Calculated properties

At the EAM (force field) level, TaW (space group Cmmm) (+1% uniaxial strain along [010]) shows an energy relative to the unstrained structure of 1.508 meV per atom and an applied uniaxial stress (σ > 0 for tension) of 2.895 GPa.
At the rigid-ion Morse (force field) level, scandium aluminate (ScAlO$_{3}$) (space group C2/m, monoclinic) (+0.75% biaxial strain parallel to (001)) shows an energy relative to the unstrained structure of 1.314 meV per atom and a half-trace of the in-plane stress tensor (compression negative) of 2.636 GPa.
According to PBE+D3(BJ), BiSbSeTe$_{2}$ (space group P2$_{1}$/m, monoclinic) (+2.4% biaxial strain parallel to (010)) has an energy relative to the unstrained structure of 7.025 meV per atom and a half-trace of the in-plane stress tensor (compression negative) of 1.399 GPa.
According to DFT (PBE), SnGe$_{3}$O$_{8}$ (space group C2/m, monoclinic) (ε$_{biax}$ = +1% in the (001) plane, all other strains zero) has an energy relative to the unstrained structure of 2.765 meV per atom and a half-trace of the in-plane stress tensor (compression negative) of 4.668 GPa.